Within transition-state theory on optB88-vdW//r2SCAN+rVV10, the reaction Mo(CO)6 → MoC6O6* (in which the surface's O-H bond parts) on HfO<sub>2</sub>(-111) (monoclinic, hydroxylated, terminal OH 2.3/nm², bridging OH 2.3/nm²) (supercell area 1.31 nm², p<sub>gas</sub> = 10 Pa) (remark: r2SCAN+rVV10 missed its lab check on sticking probabilities) is found to have an activation energy for reaction out of the adsorbed state from the Arrhenius equation at 250 °C of 0.56 eV, a base-10 logarithm of the unimolecular rate constant from the adsorbed state in s⁻¹ at 250 °C of 6.3, a log10 of the reverse rate constant in s⁻¹ at 250 °C of 7.4 and a log₁₀ of the forward reaction rate per surface site (s⁻¹) at 250 °C, back reaction ignored of 0.3.

The reaction SiC4H11* → C4H9* + SiH* + H* at a full inhibitor layer of butylsilane (bound by SiH3(nBu) → SiC4H11* + ½ H2; 6.1 per nm²) on bare Cu(111) (1.48 nm² cell) was studied in RPBE//r2SCAN+rVV10 (remark: r2SCAN+rVV10 missed its lab check on layers' densities and losses; a higher saddle may lie on the way; a surface atom is also pulled from its site), where its activation energy E<sub>a</sub> equals 1.98 eV.

The reaction Ru(tmm)(CO)3 → Ru(tmm)(CO)2* + CO* (Ru(tmm)(CO)3 = tricarbonyl(trimethylenemethane)ruthenium) at a full inhibitor layer of aniline (bound by aniline → C6H6N* + ½ H2; 3.5 per nm²) on (2×1) oxygen-covered W(110) surface (½ ML in threefold sites) (simulation cell cross-section 1.70 nm²) was studied in r2SCAN+rVV10 (remark: not checked against measurements; from a constrained structure, not a true saddle), where its E<sub>TS</sub> relative to the separated reactants equals 3.64 eV, its reaction barrier from the adsorbed state equals 4.10 eV and its E<sub>TS</sub>(inhibited) − E<sub>TS</sub>(uninhibited), each at its best site equals 4.55 eV.

The reaction O-H* + Ru(acac)2(CO)2 → O-Ru(acac)(CO)2* + Hacac (Ru(acac)2(CO)2 = bis(acetylacetonato)dicarbonylruthenium) at a full inhibitor layer of (dimethylamino)trimethylsilane (bound by SiMe3(NMe2) + H* → SiC3H9* + C2H7N; 2.8 per nm²), less one molecule per cell, on amorphous SiO2 with 4.1 OH per nm² (1.45 nm² cell, gas at 10 Pa) was studied in transition-state theory on rev-vdW-DF2//r2SCAN+rVV10 (remark: not checked against measurements; crowded by its periodic images; from a constrained structure, not a true saddle; one patch of a glass that a learned potential made; the slab has a lower form; the top may be a constrained point on the way into the layer; with estimated vibrations), where its log10 of the net rate per site in s⁻¹ at 150 °C, ignoring competing reactions equals -10.2, its log10 of the net rate per site in s⁻¹ at 250 °C, ignoring competing reactions equals -9.0 and its log10 of the net rate per site in s⁻¹ at 350 °C, ignoring competing reactions equals -8.2.

Within transition-state theory on optB88-vdW//r2SCAN+rVV10, the reaction Co(iPr-amd)2 → C16H33CoN4* + H* (by C-H scission; Co(iPr-amd)2 = bis(N,N'-diisopropylacetamidinato)cobalt) on clean Ru(0001) (supercell area 1.57 nm², p<sub>gas</sub> = 10 Pa) (remark: r2SCAN+rVV10 missed its lab check on sticking probabilities; the adsorbed molecule has a nearly broken bond) is found to have an activation energy for reaction out of the adsorbed state from the Arrhenius equation at 250 °C of 0.42 eV and a base-10 logarithm of the unimolecular rate constant from the adsorbed state in s⁻¹ at 250 °C of 9.0.

The reaction [C6H6N]* + Mo(CO)6 → [C6H6N]Mo(CO)5* + CO at a full inhibitor layer of aniline (bound by aniline → C6H6N* + ½ H2; 4.5 per nm²), less one molecule per cell, on pristine TiN(100) (simulation cell cross-section 1.78 nm²) was studied in r2SCAN+rVV10, where its TS bond length of the reacting Mo–N pair equals 2.84 Å and its TS bond length of the reacting Mo–C pair equals 2.80 Å.

The reaction [C5H4N]* + MoF6 → F* + [C5H4N]MoF5* at a full inhibitor layer of pyridine (bound by pyridine → C5H4N* + ½ H2; 4.6 per nm²) on clean Mo(110) (simulation cell cross-section 1.54 nm²) was studied in r2SCAN+rVV10 (remark: not checked against measurements), where its reaction energy before product desorption, relative to the separated reactants equals -1.75 eV.

Within transition-state theory on r2SCAN+rVV10, the reaction Si-H* + RuO4 → Si-(RuO4·H)* on Si(100)-(2×1), with one NH2 and one H on each dimer, and every NH2 on the same side of the row (1.18 nm² cell, gas at 10 Pa) (remark: this method missed its lab check on sticking probabilities; a lower path may exist; a lower, reacted state exists) is found to have a log10 of the reverse rate constant in s⁻¹ at 250 °C of -19.8 and a lg of the reactive collision probability at the surface at 250 °C of 0.0.